First-principles data

| Crystal | Symmetry | System | Theory | Remark | Result |
|---|---|---|---|---|---|
| VMoZn6 | P4/mmm | +1.6% biaxial strain in the (100) plane | PET-MAD-S 1.6 (machine-learned potential) | - | energy relative to the unstrained cell 4.271 meV/atom; mean in-plane stress, positive in tension 3.094 GPa |
| ordered In₀.₂₅Ga₀.₅Al₀.₂₅Sb | Pmm2 | -1.5% strain along [100], no Poisson relaxation | r2SCAN meta-GGA | - | energy relative to the unstrained cell 2.104 meV/atom; uniaxial stress, positive in tension -1.503 GPa |
| β-sodium disulfide | - | ε_biax = +3% in the (112̄0) plane, all other strains zero | PET-MAD-S 1.6 (machine-learned potential) | - | energy relative to the unstrained cell 7.867 meV/atom; mean in-plane stress, positive in tension 1.753 GPa |
| CuIn₂Al₃O₈ | Cm | -1.6% isotropic strain within the (001) plane | DFT (PBE) | - | energy relative to the unstrained cell 4.531 meV/atom; mean in-plane stress, positive in tension -3.876 GPa |
| alpha-silicon nitride | - | -2% uniaxial deformation along [11̄00] | SevenNet-0 (machine-learned potential) | - | energy relative to the unstrained cell 4.297 meV/atom; uniaxial stress, positive in tension -6.364 GPa |
| zinc-blende indium phosphide | F4̄3m | +2% isotropic strain within the (001) plane | DFT (PBE) | - | energy relative to the unstrained cell 5.342 meV/atom; mean in-plane stress, positive in tension 1.583 GPa |
| SnW₂MoS₈ | P3m1 | -3% strain along [112̄0], no Poisson relaxation | GFN1-xTB (tight binding) | doubtful: it relaxed to a cell whose proportions differ from the given one's by over 8% | energy relative to the unstrained cell 9.989 meV/atom; uniaxial stress, positive in tension -6.532 GPa |
| B2 ruthenium aluminide | - | +2% strain along [111], no Poisson relaxation | PET-OMAD-S (machine-learned potential) | - | energy relative to the unstrained cell 5.758 meV/atom; uniaxial stress, positive in tension 6.766 GPa |
| rock-salt SnS | Fm-3m | -1% biaxial strain in the (001) plane | DFT (PBE) | - | energy relative to the unstrained cell 2.446 meV/atom; mean in-plane stress, positive in tension -1.524 GPa |
| A15 Nb₃Sb | - | +1% uniaxial deformation along [110] | PET-MAD-S 1.6 (machine-learned potential) | - | energy relative to the unstrained cell 1.125 meV/atom; uniaxial stress, positive in tension 1.928 GPa |
| GaAl4As4Sb | R3m | -1.6% biaxial strain in the (0001) plane | GFN1-xTB (tight binding) | - | energy relative to the unstrained cell 4.550 meV/atom; mean in-plane stress, positive in tension -2.067 GPa |
| ordered Mg₀.₂₅Cd₀.₇₅Te | P3m1 | +3% strain along [112̄0], no Poisson relaxation | MACE-MPA-0 (machine-learned potential) | - | energy relative to the unstrained cell 4.971 meV/atom; uniaxial stress, positive in tension 1.452 GPa |